Simulation summary

r2SCAN run on amorphous InGaZnO₄ with a low mass density of 5.53 g cm⁻³, O atom (neighbours Ga at 1.83 Å (which has 4 O), In at 2.13 Å (5 O), In at 2.13 Å (5 O)), undefected host, quenched structure no. 4 (remark: not checked against measurements; a learned potential made the glass) finished: initial-state ΔBE(O 1s) vs. the O mean in the defect-free film = -0.38 eV